Calculated properties

Formula, Symmetry, Method, Energy of formation [eV/atom]
Mo3Pd2, I4/mmm, DFT-r2SCAN, 0.0
rhombohedral MnIn₃₁As₃₁Se, "R3m, no. 160", r2SCAN+rVV10, -0.4
cubic Cs₃LaF₆, "Ia3̄, no. 206", r2SCAN+rVV10, -3.5
hexagonal Zr₃Tl₂C₂, "P6₃/mmc, no. 194", DFT-PBEsol, -0.7
SnTe2, Pnnm, r2SCAN+rVV10, -0.1
hexagonal CsCu₃Sc₁₂Ge₃Te₁₂, "P6̄2m, no. 189", DFT-r2SCAN, -1.2
rhombohedral Cs₈NaLi₃Ge₁₂As₄, "R3, no. 146", DFT-HSE06, -0.3
tetragonal NaYIr₃Si₃, "P4/nmm, no. 129", DFT-r2SCAN, -0.9
hexagonal Zr₅TlB₈Bi, "P6̄m2, no. 187", r2SCAN+rVV10, -0.9
Na5PS4Br2, Amm2, r2SCAN+rVV10, -1.2
Mn2Co5Ir13, R3m, DFT-r2SCAN, 0.0
hexagonal CoAl₆Ge₂, "P6̄2m, no. 189", DFT-r2SCAN, -0.1
CuIn5S8, F-43m, r2SCAN+rVV10, -0.8
orthorhombic SrCaNCl, "Imma, no. 74", r2SCAN+rVV10, -1.7
chalcopyrite-ordered In₀.₅Ga₀.₅As, -, r2SCAN+rVV10, -0.4
Ba8Bi8AtCl39, P1, HSEsol, -1.7
monoclinic NbWO₅, "P2/m, no. 10", r2SCAN+U, -2.5
trigonal PoTe₂, "P3̄m1, no. 164", r2SCAN+D4, 0.0
hexagonal Ru₃B, "P6₃22, no. 182", DFT-r2SCAN, 0.2
monoclinic Bi₁₅CuTi₁₅MoO₅₆, "C2, no. 5", DFT-r2SCAN, -2.4
orthorhombic Sc₄AlN₃, "Cmcm, no. 63", DFT-r2SCAN, -1.7
trigonal Hf₈Ti₂₄CuC₂₀S₁₆, "P3̄m1, no. 164", DFT-r2SCAN, -1.3
rhombohedral Y₂CTe, "R3̄m, no. 166", r2SCAN+rVV10, -1.1
hexagonal Pt₃AgSn₄, "P6₃/mmc, no. 194", DFT-r2SCAN, -0.4